First-principles data

compound  system  method  remark  result
a C dangling bond (backed by three C) near the interface of SiO2 on diamond(111)  0.7 Å into the diamond from interface 1, total charge 0, reaction: C• + H2 → C-H + H  HISS + transition-state theory with a kT/h prefactor  one path at one site in one model; not checked against measurements  log10 of the ZPE-corrected forward rate constant in s⁻¹ at 125 °C 5.0; log10 of the ZPE-corrected forward rate constant in s⁻¹ at 400 °C 8.5; zero-point-corrected log10 of the reverse reaction rate in s⁻¹ at 125 °C 5.0; zero-point-corrected log10 of the reverse reaction rate in s⁻¹ at 400 °C 8.5
Si dangling bond bonded to three C atoms near the interface between nitrided SiO2 and the polar faces of 4H-SiC  0.7 Å into the 4H-SiC from interface 1, the Si face, (0001), of 4H-SiC against nitrided SiO2, total charge 0, reaction: Si• + HF → Si-F + H  LC-ωPBE + transition-state theory with a kT/h prefactor  one path at one site in one model; the reactants have a lower arrangement; not checked against measurements  log10 of the ZPE-corrected forward rate constant in s⁻¹ at 125 °C 2.8; log10 of the ZPE-corrected forward rate constant in s⁻¹ at 400 °C 7.2
defect-free O site near the all-amorphous interface of Al2O3 on InGaZnO4  1.5 Å into the amorphous InGaZnO4 from interface 1, total charge +1, reaction: O-H → H on another O, sought towards the channel's middle  HSE06 + transition-state theory with a kT/h prefactor  one path at one site in one model; not checked against measurements  log10 of the ZPE-corrected forward rate constant in s⁻¹ at 125 °C 6.6; log10 of the ZPE-corrected forward rate constant in s⁻¹ at 400 °C 9.4
a Ga dangling bond (backed by two As and one O) near the interface of Al2O3 on cation-terminated In0.5Ga0.5As(001)  0.5 Å into the In0.5Ga0.5As from interface 2, the lower cation-terminated (001) face of In0.5Ga0.5As against Al2O3, total charge +1, reaction: Ga-H + H on an anion → bare Ga + H2  HSE06 + transition-state theory with a kT/h prefactor  one path at one site in one model; not checked against measurements  log10 of the ZPE-corrected forward rate constant in s⁻¹ at 125 °C 2.6; log10 of the ZPE-corrected forward rate constant in s⁻¹ at 400 °C 7.1; zero-point-corrected log10 of the reverse reaction rate in s⁻¹ at 125 °C 8.8; zero-point-corrected log10 of the reverse reaction rate in s⁻¹ at 400 °C 10.7